Calculated properties

Within HSE06, Pb<sub>2</sub>OIF in Cmme, no. 67 is found to have a computed E<sub>g</sub>^dir of 3.58 eV.
Within HSE06, ordered WSe<sub>1.5</sub>S<sub>0.5</sub> in P-6m2, no. 187 is found to have a computed E<sub>g</sub>^dir of 1.30 eV.
Within HSE06, ordered LiMg<sub>0.5</sub>Zn<sub>0.5</sub>N in R3m, no. 160 is found to have a computed E<sub>g</sub>^dir of 2.68 eV.
KInCl2 in Cmcm was studied in HSE06, where its computed E<sub>g</sub>^dir equals 2.33 eV.
Within HSE06, Cs2BrCl5 in R-3m is found to have a computed E<sub>g</sub>^dir of 4.02 eV and a crystallographic density D<sub>x</sub> of 3.12 g/cm3.
Within HSE06+D3, KC2N3 in P21/m is found to have a computed E<sub>g</sub>^dir of 4.51 eV and a crystallographic density D<sub>x</sub> of 2.23 g/cm3.
Within r2SCANh, CaLaReH6 in F-43m is found to have a computed E<sub>g</sub>^dir of 2.93 eV and a crystallographic density D<sub>x</sub> of 6.07 g/cm3.
Sr<sub>3</sub>GeNb<sub>2</sub>O<sub>10</sub> in Cmcm, no. 63 was studied in HSE06, where its computed E<sub>g</sub>^dir equals 3.07 eV.